Calculated properties

r2SCAN+SOC gives a neutral vacant Se site (site 5 of 5) in Pt$_2$TaSSe$_5$ [P3m1] (36-atom host supercell) an average DOS within approximately ±0.4 eV of the Fermi level of 0.311 states/eV per atom.
LDA gives a Sn-on-Al substitution (next to 10 Al and 3 Co) in Co$_2$Al$_5$ intermetallic [P6$_3$/mmc] (on 1 of 20 sublattice sites) an average DOS within approximately ±0.4 eV of the Fermi level of 0.292 states/eV per atom.
MS-PBEl predicts that a Si-on-Al substitution in Ag$_7$Al intermetallic [Fm-3m] (on 1 of 4 sublattice sites) has an average DOS within approximately ±0.4 eV of the Fermi level of 0.248 states/eV per atom.
r2SCAN predicts that a Ti-on-Sc substitution (12-fold site) in scandium zinc telluride (Sc$_6$ZnTe$_2$) [P-62m] (on 1 of 18 sublattice sites) has an average DOS within approximately ±0.4 eV of the Fermi level of 1.016 states/eV per atom.